Simulation summary

crystal  symmetry  case  measured  theory  remark  formation energy [eV/atom]
Sn2Si3Ge5C10  C2  -  -  r²SCAN  -  0.25
vanadyl molybdate (VMoO5)  P4/n  -  -  r2SCAN+D3(BJ)  -  -2.31
Ga2SeS  P-3m1  -  -  LDA  -  -0.63
ZrMoN2  P-6m2  -  -  PET-OMAD-S (machine-learned potential)  -  -1.12
LiPd4AgAl2  R-3m  -  -  MACE-MPA-0 (machine-learned potential)  -  -0.66
Ac4O4BrCl3  I4mm  -  -  MACE-MPA-0+D3(BJ) (machine-learned potential)  -  -3.34
NaLi6Sc  R-3m  -  -  PET-OMat-S (machine-learned potential)  -  0.14
Ta2NbWO8  Pmmm  -  -  rSCAN  doubtful: it includes the strain energy of another functional's geometry  -2.59
Ca2SeSO6  Pmn21  -  -  PBE  -  -2.00
antifluorite lithium sulphide  -  -  formation enthalpy -441.4 kJ/mol (298.15 K)  PBEsol  -  -1.35
AlGaCl6  C2  -  -  LDA  -  -1.66
Hf2ZrSnO8  I-42m  -  -  revPBE  doubtful: it includes the strain energy of another functional's geometry  -2.83
Ga5Sb2P2As  P1  -  -  revPBE  doubtful: it includes the strain energy of another functional's geometry  -0.28
Sn5Si3  P-43m  -  -  RPBE  -  0.15
CdPb  P-6m2  -  -  PBE  doubtful: it includes the strain energy of another functional's geometry  0.08
YAl5N6  C2/m  -  -  MACE-MPA-0 (machine-learned potential)  -  -1.19
wurtzite aluminium phosphide  P63mc  -  AlP (zincblende, F-43m): formation enthalpy -164.4 kJ/mol (298.15 K)  PBEsol  -  -0.58
ZrTa3C4  Pm-3m  -  -  LDA  doubtful: it includes the strain energy of another functional's geometry  -0.77
AgCuAl  R3m  -  -  PET-MAD-S 1.6 (machine-learned potential)  -  -0.01
HfSnO4  P21212  -  -  PBEsol  -  -2.69
HfTi2Co3Ge2Si  Pm  -  -  MACE-MPA-0 (machine-learned potential)  -  -0.67
Sc2InN3  Immm  -  -  LDA  doubtful: it includes the strain energy of another functional's geometry  -1.73
hexagonal CsMgCl3  P63/mmc  -  -  PET-MAD-S 1.6 (machine-learned potential)  -  -2.29
Bi2S2BrCl  Pmn21  -  -  PET-MAD-S 1.6+D3(BJ) (machine-learned potential)  -  -0.84
Rb4CaCd3Cl12  Im-3m  -  -  SevenNet-l3i5+D3(BJ) (machine-learned potential)  -  -1.79
HfTi3O8  Immm  -  -  PBEsol  -  -3.25
ZnSnBr6  R3  isolated sheet, number of layers: 1  -  PET-OMAD-S+D3(BJ) (machine-learned potential)  -  -0.90
Ni2GaAs  Pmc21  -  -  PBE  -  -0.34
CrNbS4  Cm  -  -  PBE+D3(BJ)  -  -0.96
Au5CuSn6  R-3  -  -  PBEsol  -  -0.10
Zr2Ti3MoN6  Cm  -  -  r²SCAN  -  -1.64
BiSb3Se2Te4  Pm  -  -  PBE+D3(BJ)  -  -0.19